Calculated properties

HSE06 run on Pt2CuAl (Pmmm) finished: computed band-gap energy = 0.00 eV
HSEsol run on TiZrCr (Imma, #74) finished: computed band-gap energy = 0.00 eV
HSE06 run on SrIn2SnO6 (R-3, #148) finished: computed band-gap energy = 3.93 eV
r2SCAN+D3(BJ) run on Ga2AlNAs2 (P-3m1, #164) finished: computed band-gap energy = 0.00 eV
LDA run on KO (P63/mmc, #194) finished: computed band-gap energy = 2.35 eV
rev-vdW-DF2 run on MoPtSe2Te2 (P-3m1, #164) finished: computed band-gap energy = 0.00 eV
HSE06 run on TaAs (Fm-3m, #225) finished: computed band-gap energy = 0.00 eV
HSE06 run on Ba2Zn2PBiO (Cm, #8) finished: computed band-gap energy = 0.80 eV